Calculated properties

According to GGA-PBEsol, LaMn2Sn2 [I4/mmm] (remark: not the ground state) has a DOS within ~0.2 eV of EF of 0.964 states/eV per atom, a spin polarization near EF of -42.49 %, a highest spin moment of any atom of 3.408 μ_B, an E_MAE (easy axis > 0) of 0.051 meV per atom, a magnetocrystalline anisotropy energy density (positive for an easy axis) of 0.363 MJ/m³ and an orbital part of the moment on the most strongly magnetic element of 0.024 μ_B.